At the PET-OMat-S (machine-learned potential) level, AlB4As5 (R3m) (remark: doubtful: it includes the strain energy of another functional's geometry) shows a ΔHf of 0.04 eV atom⁻¹. At the SevenNet-0 (machine-learned potential) level, RuMoN2 (R-3m) shows a ΔHf of 0.33 eV atom⁻¹.